Calculated properties

low-density a-InGaZnO4 (ρ = 5.53 g/cm³), Zn atom (bonded to 4 O; 3.72 Å from the defect) at an O vacancy (charge 0; the missing O was bonded to 1 Ga and 3 Zn; nearest metals Zn at 1.7 Å, Ga at 1.8 Å, Zn at 2.2 Å, Zn at 3.3 Å and Zn at 3.5 Å) by DFT-r2SCAN (remark: such values missed their lab check; a learned potential made the glass; the sign means little, as η is near 1) => ⁶⁷Zn quadrupolar coupling constant C_Q 27.8 MHz, quadrupolar asymmetry parameter η_Q 0.91